DFT results

Calculations on Ga5Pt3La [Pnma, no. 62] with r²SCAN yield a N(E_F) of 0.34 per eV per atom.
Calculations on UScRa2O6 [Fm-3m, no. 225] with HSE06 yield a theoretical band gap E_g of 4.04 eV.
With r²SCAN, we obtain for AlGaV3 [C2/m, no. 12] a shear modulus G of 79.5 GPa, an elastic modulus of 195 GPa, a Poisson ratio of 0.23, a density of 5.77 g cm⁻³, a K of 118 GPa and an A_U of 1.2.
With r²SCAN, we obtain for InCe3 [Pm-3m, no. 221] a μ_Ce of 1.34 μ_B and a μ_In of -0.14 μ_B.
Calculations on CuTe2Se2 [C2/c, no. 15] with r2SCAN+rVV10 yield a ħω_p of 3.29 eV, an rms band velocity at the Fermi level of 5.36 ×10⁵ m/s, a ρ_0 × λ of 26.9 ×10⁻¹⁶ Ω m², a smallest principal plasma frequency of 2.00 eV, an ω_p,max of 4.76 eV and a ρλ product along the best axis of 15.2 ×10⁻¹⁶ Ω m².
Calculations on Pd3Ag3Te8 [R-3m, no. 166] with r2SCAN+rVV10 yield a ħω_p of 2.99 eV, an rms band velocity at the Fermi level of 3.58 ×10⁵ m/s, a ρ_0 × λ of 21.8 ×10⁻¹⁶ Ω m², a smallest principal plasma frequency of 2.98 eV, an ω_p,max of 3.00 eV and a ρλ product along the best axis of 21.2 ×10⁻¹⁶ Ω m².
Calculations on the 121Sb Mössbauer resonance in Sn4SbAsSe2 [P2/m, no. 10] with r2SCAN+rVV10 yield a Sb isomer shift relative to InSb of -0.31 mm/s, a nuclear quadrupole coupling constant of antimony of 1.76 mm/s, a principal EFG component V_zz at the Sb site of -4.02 ×10²¹ V/m² and a Sb quadrupolar asymmetry parameter η_Q of 0.84.
Calculations on Rh3Mn2La [P6/mmm, no. 191] with r²SCAN yield an unscreened intraband plasma energy of 3.32 eV, a smallest principal Drude plasma energy ħω_p of 2.92 eV, a position of the lowest plasmon resonance of 9.55 eV, a LSPR quality factor −ε′/ε″ (λ = 633 nm) of 0.27, an α_s (opaque sample) of 37 % and a luminous transmittance of a 10 nm thick film of 23 %.